Computed values

the reaction cyclo[C(CH2CH3)CH2CHCHCHCH]* → PhEt* + H* on Mo(110) (PhEt: ethylbenzene) was studied in harmonic transition-state theory on rev-vdW-DF2 (remark: this method missed its lab check on barriers), where its log10 of the forward rate constant in s⁻¹ (200 °C) equals 13.0, its log10 of the forward rate constant in s⁻¹ (300 °C) equals 13.1, its log10 of the forward rate constant in s⁻¹ (400 °C) equals 13.1 and its log10 of the backward rate constant in s⁻¹ (300 °C, per site at unit coverages) equals 3.8.
Hf-doped CaTiO$_{3}$ perovskite (1 Hf replacing Ti per 8 f.u.) (stress-free, space group P1, pseudocubic axes a ≤ b ≤ c) was studied in r2SCAN+rVV10 (remark: not checked against measurements; functionals disagree on how polar it is; includes local shifts around the defects), where its mean polar displacement of Ti along a equals 0.001 Å, its mean polar displacement of Ti along b equals 0.037 Å and its mean polar displacement of Ti along c equals 0.042 Å.
Within transition-state theory on HSE06-D3(BJ)//r2SCAN+rVV10, the reaction Ru(tmm)(CO)3 → Ru(tmm)(CO)2* + CO (Ru(tmm)(CO)3 = tricarbonyl(trimethylenemethane)ruthenium) on amorphous Al$_{2}$O$_{3}$ with 7.2 OH/nm² (10 Pa gas pressure, 1.11 nm² cell) (remark: not checked against measurements; one patch of a glass that a learned potential made; the slab has a lower form) is found to have a Arrhenius activation energy of desorption of the gaseous product (250 °C) of 0.25 eV and a log10 of the rate constant of desorption of the gaseous product in s⁻¹ (250 °C) of 12.1.
Within one-shot HSE06 on r2SCAN+rVV10 orbitals and geometries, a freestanding (110)-oriented HfO$_{2}$ thin film 8 cation layers thick, cut from the ferroelectric orthorhombic Pca2_1 phase (c as the polar axis, uptake of 3 HF per surface in a 36 Å² cell) (remark: not checked against measurements; sensitive to the arrangement of H; the k-mesh can miss a band edge) is found to have an ionisation energy (mean of both faces) of 8.67 eV, an electron affinity (mean of both faces) of 2.35 eV and a theoretical band gap (counting any surface states) of 6.3 eV.
Within ωB97M-V//r2SCAN+rVV10, the reaction CH3(g) + H* → CH4(g) (abstraction by a radical) at a surface C atom on H-covered diamond(111) (0.88 nm² cell) (remark: not checked against measurements) is found to have an adsorption energy before reaction (negative if bound) of -0.14 eV, a reaction energy (from the separated reactants to the separated products) of -0.20 eV, a reaction energy (from the separated reactants to the adsorbed products, before desorption) of -0.37 eV and a desorption energy of the gaseous product of 0.17 eV.
an isolated pair of neutral He and V atoms (lowest electronic state found, head-on collision, by centre-of-mass energy) was studied in scalar-relativistic Hartree-Fock (remark: not checked against measurements), where its distance of closest approach (at 1 eV) equals 1.755 Å, its distance of closest approach (at 3 eV) equals 1.378 Å, its distance of closest approach (at 10 eV) equals 1.082 Å, its distance of closest approach (at 30 eV) equals 0.820 Å, its distance of closest approach (at 100 eV) equals 0.548 Å and its distance of closest approach (at 300 eV) equals 0.3676 Å.
Within scalar-relativistic r2SCAN, an isolated pair of neutral Mg and W atoms (lowest electronic state found) is found to have an energy of the next electron configuration found above the lowest (0.9 Å apart) of 0.50 eV, an energy of the next electron configuration found above the lowest (1 Å apart) of 0.42 eV, an energy of the next electron configuration found above the lowest (1.1 Å apart) of 0.01 eV, an energy of the next electron configuration found above the lowest (1.2 Å apart) of 0.44 eV, an energy of the next electron configuration found above the lowest (1.3 Å apart) of 0.82 eV and an energy of the next electron configuration found above the lowest (1.4 Å apart) of 0.84 eV.
the fcc Ir(111) / fcc Al(111) interface (bottom-up layer order, up to 1.9% applied strain, close-packed rows parallel) was studied in r2SCAN (remark: an idealized interface), where its interlayer spacing (between the lower Ir and the upper Al) equals 1.99 Å and its shortest Ir-Al distance (between the lower Ir and the upper Al) equals 2.55 Å.
Within transition-state theory on r2SCAN+rVV10, the reaction Zr(NMe2)4 → C8H23N4Zr* + H* (by C-H scission; Zr(NMe2)4 = tetrakis(dimethylamido)zirconium) at a full inhibitor layer of (dimethylamino)trimethylsilane (bound by SiMe3(NMe2) → SiC5H14N* + ½ H2; 2.0 per nm²), less one molecule per cell, on pristine W(110) (10 Pa gas pressure, 1.48 nm² cell) (remark: not checked against measurements; other bonds change too; with estimated vibrations) is found to have a Arrhenius activation energy of the reaction from the adsorbed state (250 °C) of 0.49 eV, a log10 of the prefactor of the reaction from the adsorbed state in s⁻¹ (250 °C) of 13.1, a log10 of the rate constant of the reaction from the adsorbed state in s⁻¹ (250 °C) of 8.3, a log10 of the reverse rate constant in s⁻¹ (250 °C) of 0.1 and a log10 of the reaction probability per collision (250 °C) of 0.0.
Within r2SCAN-D4//ωB97X-D3(BJ), the gas-phase dissociative ionization e⁻ + CuH(vtms) → Cu(vtms) + H⁺ + 2 e⁻ (vtms: vinyltrimethylsilane) (remark: not checked against measurements) is found to have a thermochemical threshold energy at 0 K of 17.24 eV.
Within r2SCAN+rVV10, tetragonal (P42/nmc) HfO2 with Ta on 6.25% of the cation sites and N on 3.12% of the anion sites (stress-free, one quasi-random Hf30Ta2O62N2 cell) (remark: the tetragonal cell is distorted, and is tetragonal only on average) is found to have an effective coordination number of N of 3.0 and a mean bond length of N of 2.059 Å.
cubic Ge1 Li1 Rh2 [No. 225] (r2SCAN-relaxed structure) was studied in PBEsol + Boltzmann transport with a constant relaxation time (remark: the same calculation in r2SCAN missed its lab check on Hall coefficients for a constant mean free path), where its ordinary weak-field Hall coefficient at 295 K (negative if electron-like) equals 2.40 ×10⁻¹⁰ m³/C.
cubic (zinc blende) Al$_{0.75}$Sc$_{0.25}$N with 4.17% cation substitution by Be and 4.17% anion substitution by O (no applied stress, one SQS realization with cell contents Al$_{34}$Sc$_{12}$Be$_{2}$N$_{46}$O$_{2}$) was studied in HSE06 on r2SCAN+rVV10 geometries (remark: this method missed its lab check), where its theoretical band gap (counting any defect levels) equals 4.1 eV.
Within HISS, the N_O defect in a-In-Ga-Zn-O with a cation ratio of In:Ga:Zn = 10:1:1 (site-averaged) (remark: a learned potential made the glass; not checked against measurements, and a related check on crystals missed; the sites that gave a value needn't be typical) is found to have a reaction energy of filling the O vacancy (negative if favourable) (from ½N2, charge 0 when empty and -1 when filled, Fermi level at the conduction band minimum) of 0.36 eV and a reaction energy of filling the O vacancy (negative if favourable) (from ½N2, charge +2 when empty and -1 when filled, Fermi level at the conduction band minimum) of 0.06 eV.
scission of chemisorbed SiI$_{2}$OH into adsorbed SiIOH and adsorbed I on CsCl-type RuSi(110) with Ru/Si termination was studied in harmonic transition-state theory on r2SCAN+rVV10//rev-vdW-DF2 (remark: the same calculation in rev-vdW-DF2 missed its lab check on barriers), where its log10 of the forward rate constant in s⁻¹ (200 °C) equals 10.5, its log10 of the forward rate constant in s⁻¹ (300 °C) equals 10.9, its log10 of the forward rate constant in s⁻¹ (400 °C) equals 11.1 and its log10 of the backward rate constant in s⁻¹ (300 °C, per site at unit coverages) equals 11.4.
Within LAK with a full core hole on r2SCAN geometries, an O atom (neighbours Zn at 2.04 Å (which has 5 O), Zn at 2.06 Å (4 O), In at 2.07 Å (5 O), In at 2.10 Å (5 O)) in underdense amorphous InGaZnO$_{4}$ of density 5.53 g/cm³ (pristine structure from quench run 3, 1 eV line broadening, absolute energy scale set by the measured peak of ZnO) (remark: not checked against measurements; a learned potential made the glass) is found to have a peak cross-section of the O K-edge absorption (1st of 4 peaks) of 0.83 Mb, a peak cross-section of the O K-edge absorption (2nd of 4 peaks) of 0.80 Mb, a peak cross-section of the O K-edge absorption (3rd of 4 peaks) of 0.87 Mb and a peak cross-section of the O K-edge absorption (4th of 4 peaks) of 0.33 Mb.
Within HSE06, substitutional yttrium (Y$_{Ge}$) in germanium-I (charge state +1, Y relaxed off-center) (remark: from a small supercell, whose images affect the defect strongly) is found to have a distance from Y to Ge (the 2 nearest Ge among the neighbors of Y and of its starting site) of 2.72 Å and a distance from Y to Ge (the 3rd to 4th nearest Ge among the neighbors of Y and of its starting site) of 2.87 Å.
Within PBE0-D3(BJ)//ωB97X-D3(BJ), the gas-phase dissociative electron attachment e⁻ + Rh(allyl)(CO)2 → Rh(allyl)(CO)⁻ + CO (remark: not checked against measurements) is found to have a thermochemical threshold energy at 0 K of 1.13 eV.
the reaction CCHCH2O* → CCHCHO* + H* on Co(0001) was studied in harmonic transition-state theory on r2SCAN+rVV10//rev-vdW-DF2 (remark: the same calculation in rev-vdW-DF2 missed its lab check on barriers), where its log10 of the forward rate constant in s⁻¹ (200 °C) equals 5.6, its log10 of the forward rate constant in s⁻¹ (300 °C) equals 7.0, its log10 of the forward rate constant in s⁻¹ (400 °C) equals 7.9 and its log10 of the backward rate constant in s⁻¹ (300 °C, per site at unit coverages) equals 5.6.
the gas-phase ligand exchange Rh(acac)3 + BH3 → RhH(acac)2 + BH2OC(CH3)(CHC(CH3)(O)) (acac: acetylacetonate) was studied in PBE0-D3(BJ)//ωB97X-D3(BJ) (remark: not checked against measurements), where its transition-state enthalpy at 298 K (relative to the separated reactants, singlet path, step 1 of 2) equals -1.4 kJ/mol.
Within HSE06 on r2SCAN+rVV10 geometries, 3L MoS$_{2}$ (AbA-BcB-CaC) (stacking order: bottom → top, anions: uppercase) (remark: not checked against measurements) is found to have a share of the conduction band minimum on layer 2 from the bottom of 0.00 % and a share of the conduction band minimum on layer 3 from the bottom of 0.00 %.
Within RPBE on r2SCAN geometries, Ag at an Ta site in a-Ta$_{4}$N (site-averaged) (remark: not checked against measurements; a learned potential made the glass; only 2 sites gave a value; sites were chosen for an easy hop of the host's atom) is found to have a barrier to hop into a neighbouring Ta vacancy of 0.85 eV and an activation energy of the vacancy hop relative to Ta's own (barrier difference less binding) of -0.26 eV.
gaseous butyrolactone⁺ (doublet, cation of: γ-butyrolactone) was studied in ωB97X-D3(BJ), where its least positive Hirshfeld charge on one O atom equals -0.02 e, its most positive Hirshfeld charge on one O atom equals 0.10 e, its Hirshfeld charge on the C atom that bears no H equals 0.29 e, its least positive Hirshfeld charge on one CH2 group equals 0.15 e, its most positive Hirshfeld charge on one CH2 group equals 0.27 e and its lowest Hirshfeld spin population on one O atom equals 0.03.
the gas-phase electron–NiClBr collision process yielding the NiCl⁺ fragment ion, a neutral Br atom and 2 free electrons was studied in r2SCAN-D4//ωB97X-D3(BJ) (remark: not checked against measurements), where its thermochemical threshold energy at 0 K equals 12.58 eV.